ZrVMo (Imma) by DFT-r2SCAN => log moment slope with log volume 9.46, hydrostatic bulk modulus 165 GPa